Q: What does r2SCAN give for Na5TaO5 (C2/c)?
A: The maximum directional lattice thermal conductivity at 300 K from the Boltzmann transport equation with r2SCAN is 3.70 W/(m K).

Task: estimate the r2SCAN result for Mg2Cd3TeS4 (Cmc2_1) (temperature: 300, grain: 20).
Answer: maximum directional lattice thermal conductivity at 300 K from the Boltzmann transport equation with r2SCAN 4.13 W/(m K), isotropic average of the lattice thermal conductivity tensor at 300 K without isotopic disorder (phonon Boltzmann equation, r2SCAN meta-GGA) 3.28 W/(m K), four-phonon contribution to the total scattering rate of heat-carrying phonons at 300 K (BTE, r2SCAN) 14.2 %, cutoff MFP giving half of the total lattice thermal conductivity at 300 K by the BTE with the r2SCAN meta-GGA 197.3 nm, lattice contribution to the thermal conductivity along a at 300 K (Boltzmann transport, r2SCAN functional) 2.53 W/(m K) and κph(300 K) parallel to b from the Peierls–Boltzmann equation at the r²SCAN level 3.02 W/(m K)

Task: estimate the r2SCAN+rVV10 result for Cu2CdGeTe2S2 (C2).
Answer: maximum directional lattice thermal conductivity at 300 K from the Boltzmann transport equation with r2SCAN 4.23 W/(m K)

Q: What does r2SCAN+rVV10 give for CuCd2AlSe2S2 (Cm)?
A: The maximum directional lattice thermal conductivity at 300 K from the Boltzmann transport equation with r2SCAN is 3.65 W/(m K).